DFT results

Within DFT-r2SCAN, an O vacancy with added 2 H near the interface of amorphous HfO2 on amorphous InGaZn4O7 (1.8 Å into the amorphous InGaZn4O7 from interface 1) (remark: one site in one model; one charge is only metastable; the glass itself may hold the carrier; the passivant doesn't stay bonded at the defect; its depth differs with its charge; the same calculation in HSE06 missed its lab check) is found to have a (+4/+2) charge transition level above the a-InGaZn4O7 VBM of 1.88 eV.
Within DFT-r2SCAN, Sn_Zn with added H near the a-Al2O3/a-InGaZn4O7 interface (distance from interface 1 into the amorphous InGaZn4O7: 6.8 Å) (remark: one site in one model; a metastable level in HSE06; the glass itself may hold the carrier; the same calculation in HSE06 missed its lab check) is found to have a (+2/+1) charge transition level above the a-InGaZn4O7 VBM of 0.74 eV.